Calculated properties

r2SCAN+U shifted to the HSE06 gap predicts that monoclinic KNa2VF6 in No. 14 has a lowest photon energy with direct absorption coefficient α_dir ≥ 1 μm⁻¹ of 7.40 eV, a theoretical E_onset − E_g of 3.72 eV, a lowest photon energy with direct absorption coefficient α_dir ≥ 10 μm⁻¹ of 7.61 eV, a 589 nm absorption coefficient due to k-conserving transitions of 0.00 per μm and a theoretical maximum power conversion efficiency of a 0.5 μm thick solar cell from direct absorption of 0.1 %.
r2SCAN+rVV10 shifted to the HSE06 gap predicts that monoclinic C5H6FN3O3 in No. 11 has a lowest photon energy with direct absorption coefficient α_dir ≥ 1 μm⁻¹ of 4.56 eV, a theoretical E_onset − E_g of 0.14 eV, a lowest photon energy with direct absorption coefficient α_dir ≥ 10 μm⁻¹ of 4.58 eV, a 589 nm absorption coefficient due to k-conserving transitions of 0.00 per μm and a theoretical maximum power conversion efficiency of a 0.5 μm thick solar cell from direct absorption of 0.0 %.
r2SCAN+rVV10 shifted to the HSE06 gap predicts that monoclinic C5H4AgF3N2O3S in No. 15 has a lowest photon energy with direct absorption coefficient α_dir ≥ 1 μm⁻¹ of 3.19 eV, a theoretical E_onset − E_g of 0.09 eV, a lowest photon energy with direct absorption coefficient α_dir ≥ 10 μm⁻¹ of 5.09 eV, a 589 nm absorption coefficient due to k-conserving transitions of 0.00 per μm and a theoretical maximum power conversion efficiency of a 0.5 μm thick solar cell from direct absorption of 1.5 %.
r2SCAN shifted to the HSE06 gap predicts that monoclinic AsO2 in No. 15 has a lowest photon energy with direct absorption coefficient α_dir ≥ 1 μm⁻¹ of 3.82 eV, a theoretical E_onset − E_g of 0.30 eV, a lowest photon energy with direct absorption coefficient α_dir ≥ 10 μm⁻¹ of 4.27 eV, a 589 nm absorption coefficient due to k-conserving transitions of 0.00 per μm and a theoretical maximum power conversion efficiency of a 0.5 μm thick solar cell from direct absorption of 0.6 %.
r2SCAN+U shifted to the HSE06 gap predicts that tetragonal Ca2AgNi2V3O12 in No. 142 has a lowest photon energy with direct absorption coefficient α_dir ≥ 1 μm⁻¹ of 3.64 eV, a theoretical E_onset − E_g of 0.08 eV, a lowest photon energy with direct absorption coefficient α_dir ≥ 10 μm⁻¹ of 4.23 eV, a 589 nm absorption coefficient due to k-conserving transitions of 0.00 per μm and a theoretical maximum power conversion efficiency of a 0.5 μm thick solar cell from direct absorption of 0.8 %.
r2SCAN+rVV10 shifted to the HSE06 gap gives tetragonal CsPdPS4 in No. 140 a lowest photon energy with direct absorption coefficient α_dir ≥ 1 μm⁻¹ of 3.22 eV, a theoretical E_onset − E_g of 0.52 eV, a lowest photon energy with direct absorption coefficient α_dir ≥ 10 μm⁻¹ of 3.38 eV, a 589 nm absorption coefficient due to k-conserving transitions of 0.00 per μm and a theoretical maximum power conversion efficiency of a 0.5 μm thick solar cell from direct absorption of 2.9 %.
r2SCAN+rVV10 shifted to the HSE06 gap gives monoclinic NaYSn2Cl8 in No. 10 a lowest photon energy with direct absorption coefficient α_dir ≥ 1 μm⁻¹ of 4.02 eV, a theoretical E_onset − E_g of 0.07 eV, a lowest photon energy with direct absorption coefficient α_dir ≥ 10 μm⁻¹ of 4.23 eV, a 589 nm absorption coefficient due to k-conserving transitions of 0.00 per μm and a theoretical maximum power conversion efficiency of a 0.5 μm thick solar cell from direct absorption of 0.0 %.
r2SCAN shifted to the HSE06 gap gives high-pressure delta-V2O5 a lowest photon energy with direct absorption coefficient α_dir ≥ 1 μm⁻¹ of 2.84 eV, a theoretical E_onset − E_g of 0.20 eV, a lowest photon energy with direct absorption coefficient α_dir ≥ 10 μm⁻¹ of 3.14 eV, a 589 nm absorption coefficient due to k-conserving transitions of 0.00 per μm and a theoretical maximum power conversion efficiency of a 0.5 μm thick solar cell from direct absorption of 5.4 %.
r2SCAN shifted to the HSE06 gap gives orthorhombic Tb2O2(CO3) in No. 63 (remark: 4f levels left out) a lowest photon energy with direct absorption coefficient α_dir ≥ 1 μm⁻¹ of 6.45 eV, a theoretical E_onset − E_g of 0.50 eV, a lowest photon energy with direct absorption coefficient α_dir ≥ 10 μm⁻¹ of 7.19 eV, a 589 nm absorption coefficient due to k-conserving transitions of 0.00 per μm and a theoretical maximum power conversion efficiency of a 0.5 μm thick solar cell from direct absorption of 0.0 %.
r2SCAN shifted to the HSE06 gap gives RbScAs2O7 in P21/c a lowest photon energy with direct absorption coefficient α_dir ≥ 1 μm⁻¹ of 6.36 eV, a theoretical E_onset − E_g of 0.52 eV, a lowest photon energy with direct absorption coefficient α_dir ≥ 10 μm⁻¹ of 6.78 eV, a 589 nm absorption coefficient due to k-conserving transitions of 0.00 per μm and a theoretical maximum power conversion efficiency of a 0.5 μm thick solar cell from direct absorption of 0.0 %.
r2SCAN shifted to the HSE06 gap predicts that monoclinic Cu2UO2(PO4)2 in No. 12 has a lowest photon energy with direct absorption coefficient α_dir ≥ 1 μm⁻¹ of 4.17 eV, a theoretical E_onset − E_g of 0.13 eV, a lowest photon energy with direct absorption coefficient α_dir ≥ 10 μm⁻¹ of 4.23 eV, a 589 nm absorption coefficient due to k-conserving transitions of 0.00 per μm and a theoretical maximum power conversion efficiency of a 0.5 μm thick solar cell from direct absorption of 0.0 %.
r2SCAN+U shifted to the HSE06 gap predicts that tetragonal Fr3Co2F7 in No. 139 has a lowest photon energy with direct absorption coefficient α_dir ≥ 1 μm⁻¹ of 6.10 eV, a theoretical E_onset − E_g of 0.95 eV, a lowest photon energy with direct absorption coefficient α_dir ≥ 10 μm⁻¹ of 7.01 eV, a 589 nm absorption coefficient due to k-conserving transitions of 0.00 per μm and a theoretical maximum power conversion efficiency of a 0.5 μm thick solar cell from direct absorption of 0.0 %.
r2SCAN shifted to the HSE06 gap + spin-orbit coupling gives rhombohedral LiAgPb2Br6 in No. 146 a lowest photon energy with direct absorption coefficient α_dir ≥ 1 μm⁻¹ of 3.19 eV, a theoretical E_onset − E_g of 0.03 eV, a lowest photon energy with direct absorption coefficient α_dir ≥ 10 μm⁻¹ of 3.45 eV, a 589 nm absorption coefficient due to k-conserving transitions of 0.00 per μm and a theoretical maximum power conversion efficiency of a 0.5 μm thick solar cell from direct absorption of 2.8 %.
r2SCAN shifted to the HSE06 gap predicts that ZrO2 in Pbca has a lowest photon energy with direct absorption coefficient α_dir ≥ 1 μm⁻¹ of 5.90 eV, a theoretical E_onset − E_g of 0.47 eV, a lowest photon energy with direct absorption coefficient α_dir ≥ 10 μm⁻¹ of 6.16 eV, a 589 nm absorption coefficient due to k-conserving transitions of 0.00 per μm and a theoretical maximum power conversion efficiency of a 0.5 μm thick solar cell from direct absorption of 0.0 %.
r2SCAN shifted to the HSE06 gap predicts that monoclinic KBaPdF6 in No. 8 has a lowest photon energy with direct absorption coefficient α_dir ≥ 1 μm⁻¹ of 3.42 eV, a theoretical E_onset − E_g of 0.52 eV, a lowest photon energy with direct absorption coefficient α_dir ≥ 10 μm⁻¹ of 3.45 eV, a 589 nm absorption coefficient due to k-conserving transitions of 0.00 per μm and a theoretical maximum power conversion efficiency of a 0.5 μm thick solar cell from direct absorption of 1.6 %.
r2SCAN+rVV10 shifted to the HSE06 gap gives monoclinic C4H4O4Pb in No. 14 a lowest photon energy with direct absorption coefficient α_dir ≥ 1 μm⁻¹ of 4.94 eV, a theoretical E_onset − E_g of 0.22 eV, a lowest photon energy with direct absorption coefficient α_dir ≥ 10 μm⁻¹ of 5.35 eV, a 589 nm absorption coefficient due to k-conserving transitions of 0.00 per μm and a theoretical maximum power conversion efficiency of a 0.5 μm thick solar cell from direct absorption of 0.0 %.
r2SCAN shifted to the HSE06 gap gives tetragonal CsAcTa2O7 in No. 123 a lowest photon energy with direct absorption coefficient α_dir ≥ 1 μm⁻¹ of 4.98 eV, a theoretical E_onset − E_g of 1.05 eV, a lowest photon energy with direct absorption coefficient α_dir ≥ 10 μm⁻¹ of 5.77 eV, a 589 nm absorption coefficient due to k-conserving transitions of 0.00 per μm and a theoretical maximum power conversion efficiency of a 0.5 μm thick solar cell from direct absorption of 0.0 %.
r2SCAN shifted to the HSE06 gap gives orthorhombic HoScS3 in No. 62 (remark: 4f levels left out) a lowest photon energy with direct absorption coefficient α_dir ≥ 1 μm⁻¹ of 3.10 eV, a theoretical E_onset − E_g of 0.38 eV, a lowest photon energy with direct absorption coefficient α_dir ≥ 10 μm⁻¹ of 3.33 eV, a 589 nm absorption coefficient due to k-conserving transitions of 0.00 per μm and a theoretical maximum power conversion efficiency of a 0.5 μm thick solar cell from direct absorption of 3.5 %.
r2SCAN+U+rVV10 shifted to the HSE06 gap predicts that Mg2NiI6 in P-31m has a lowest photon energy with direct absorption coefficient α_dir ≥ 1 μm⁻¹ of 2.93 eV, a theoretical E_onset − E_g of 0.06 eV, a lowest photon energy with direct absorption coefficient α_dir ≥ 10 μm⁻¹ of 3.05 eV, a 589 nm absorption coefficient due to k-conserving transitions of 0.00 per μm and a theoretical maximum power conversion efficiency of a 0.5 μm thick solar cell from direct absorption of 5.4 %.
r2SCAN+rVV10 shifted to the HSE06 gap gives monoclinic LiTlNpCl5 in No. 15 a lowest photon energy with direct absorption coefficient α_dir ≥ 1 μm⁻¹ of 4.57 eV, a theoretical E_onset − E_g of 0.78 eV, a lowest photon energy with direct absorption coefficient α_dir ≥ 10 μm⁻¹ of 5.21 eV, a 589 nm absorption coefficient due to k-conserving transitions of 0.00 per μm and a theoretical maximum power conversion efficiency of a 0.5 μm thick solar cell from direct absorption of 0.0 %.
r2SCAN+rVV10 shifted to the HSE06 gap predicts that C14H30N8O4Pt in P-1 has a lowest photon energy with direct absorption coefficient α_dir ≥ 1 μm⁻¹ of 3.62 eV, a theoretical E_onset − E_g of 0.07 eV, a lowest photon energy with direct absorption coefficient α_dir ≥ 10 μm⁻¹ of 3.63 eV, a 589 nm absorption coefficient due to k-conserving transitions of 0.00 per μm and a theoretical maximum power conversion efficiency of a 0.5 μm thick solar cell from direct absorption of 0.8 %.
r2SCAN+U shifted to the HSE06 gap gives monoclinic Ni3(PO4)2 in No. 14 a lowest photon energy with direct absorption coefficient α_dir ≥ 1 μm⁻¹ of 4.79 eV, a theoretical E_onset − E_g of 0.11 eV, a lowest photon energy with direct absorption coefficient α_dir ≥ 10 μm⁻¹ of 5.44 eV, a 589 nm absorption coefficient due to k-conserving transitions of 0.00 per μm and a theoretical maximum power conversion efficiency of a 0.5 μm thick solar cell from direct absorption of 0.0 %.
r2SCAN+U shifted to the HSE06 gap gives trigonal K3Mg2NiF9 in No. 164 a lowest photon energy with direct absorption coefficient α_dir ≥ 1 μm⁻¹ of 7.01 eV, a theoretical E_onset − E_g of 0.40 eV, a lowest photon energy with direct absorption coefficient α_dir ≥ 10 μm⁻¹ of 8.18 eV, a 589 nm absorption coefficient due to k-conserving transitions of 0.00 per μm and a theoretical maximum power conversion efficiency of a 0.5 μm thick solar cell from direct absorption of 0.0 %.
r2SCAN+rVV10 shifted to the HSE06 gap gives monoclinic Cs3LaY2Se6 in No. 12 a lowest photon energy with direct absorption coefficient α_dir ≥ 1 μm⁻¹ of 3.27 eV, a theoretical E_onset − E_g of 0.54 eV, a lowest photon energy with direct absorption coefficient α_dir ≥ 10 μm⁻¹ of 3.41 eV, a 589 nm absorption coefficient due to k-conserving transitions of 0.00 per μm and a theoretical maximum power conversion efficiency of a 0.5 μm thick solar cell from direct absorption of 2.2 %.
r2SCAN shifted to the HSE06 gap gives monoclinic La(SO4)(OH) in No. 14 a lowest photon energy with direct absorption coefficient α_dir ≥ 1 μm⁻¹ of 7.57 eV, a theoretical E_onset − E_g of 0.31 eV, a lowest photon energy with direct absorption coefficient α_dir ≥ 10 μm⁻¹ of 7.80 eV, a 589 nm absorption coefficient due to k-conserving transitions of 0.00 per μm and a theoretical maximum power conversion efficiency of a 0.5 μm thick solar cell from direct absorption of 0.0 %.
r2SCAN+rVV10 shifted to the HSE06 gap gives triclinic C16H20CoO10 in No. 2 a lowest photon energy with direct absorption coefficient α_dir ≥ 1 μm⁻¹ of 5.08 eV, a theoretical E_onset − E_g of 1.50 eV, a lowest photon energy with direct absorption coefficient α_dir ≥ 10 μm⁻¹ of 5.12 eV, a 589 nm absorption coefficient due to k-conserving transitions of 0.00 per μm and a theoretical maximum power conversion efficiency of a 0.5 μm thick solar cell from direct absorption of 0.0 %.
r2SCAN shifted to the HSE06 gap gives tetragonal Ba4ZnTiTa2O12 in No. 141 a lowest photon energy with direct absorption coefficient α_dir ≥ 1 μm⁻¹ of 4.09 eV, a theoretical E_onset − E_g of 0.33 eV, a lowest photon energy with direct absorption coefficient α_dir ≥ 10 μm⁻¹ of 4.38 eV, a 589 nm absorption coefficient due to k-conserving transitions of 0.00 per μm and a theoretical maximum power conversion efficiency of a 0.5 μm thick solar cell from direct absorption of 0.0 %.
r2SCAN+rVV10 shifted to the HSE06 gap gives triclinic C12H14N2O7S in No. 2 a lowest photon energy with direct absorption coefficient α_dir ≥ 1 μm⁻¹ of 3.50 eV, a theoretical E_onset − E_g of 0.19 eV, a lowest photon energy with direct absorption coefficient α_dir ≥ 10 μm⁻¹ of 3.56 eV, a 589 nm absorption coefficient due to k-conserving transitions of 0.00 per μm and a theoretical maximum power conversion efficiency of a 0.5 μm thick solar cell from direct absorption of 1.5 %.
r2SCAN+rVV10 shifted to the HSE06 gap gives trigonal Ca2PbCl6 in No. 162 a lowest photon energy with direct absorption coefficient α_dir ≥ 1 μm⁻¹ of 5.32 eV, a theoretical E_onset − E_g of 0.07 eV, a lowest photon energy with direct absorption coefficient α_dir ≥ 10 μm⁻¹ of 5.61 eV, a 589 nm absorption coefficient due to k-conserving transitions of 0.00 per μm and a theoretical maximum power conversion efficiency of a 0.5 μm thick solar cell from direct absorption of 0.0 %.
r2SCAN+rVV10 shifted to the HSE06 gap predicts that orthorhombic C14H8Br2O2 in No. 18 has a lowest photon energy with direct absorption coefficient α_dir ≥ 1 μm⁻¹ of 3.65 eV, a theoretical E_onset − E_g of 0.12 eV, a lowest photon energy with direct absorption coefficient α_dir ≥ 10 μm⁻¹ of 3.99 eV, a 589 nm absorption coefficient due to k-conserving transitions of 0.00 per μm and a theoretical maximum power conversion efficiency of a 0.5 μm thick solar cell from direct absorption of 0.7 %.
r2SCAN+rVV10 shifted to the HSE06 gap predicts that triclinic C12H10Cl2N2O2 in No. 2 has a lowest photon energy with direct absorption coefficient α_dir ≥ 1 μm⁻¹ of 4.42 eV, a theoretical E_onset − E_g of 0.03 eV, a lowest photon energy with direct absorption coefficient α_dir ≥ 10 μm⁻¹ of 4.86 eV, a 589 nm absorption coefficient due to k-conserving transitions of 0.00 per μm and a theoretical maximum power conversion efficiency of a 0.5 μm thick solar cell from direct absorption of 0.0 %.
r2SCAN+rVV10 shifted to the HSE06 gap predicts that C6H22Cl4N2Sn in P-1 has a lowest photon energy with direct absorption coefficient α_dir ≥ 1 μm⁻¹ of 5.97 eV, a theoretical E_onset − E_g of 0.28 eV, a lowest photon energy with direct absorption coefficient α_dir ≥ 10 μm⁻¹ of 6.36 eV, a 589 nm absorption coefficient due to k-conserving transitions of 0.00 per μm and a theoretical maximum power conversion efficiency of a 0.5 μm thick solar cell from direct absorption of 0.0 %.